Computed values

Calculations on polar orthorhombic (Pca21) ZrO2 with Ti on 12.5% of the cation sites ((111) film at -2% biaxial strain, one quasi-random Zr28Ti4O64 cell, uniform polarization reversal with the polar and spacer layers swapping roles) with PBEsol (remark: not checked against measurements) yield an energy barrier to polarisation reversal, ΔE_b of 31.5 meV per formula unit, a ΔE(reversed − initial), same dopant site occupancy of -0.4 meV per formula unit and a P_sp (half the switching charge along c) of 60.6 μC cm⁻².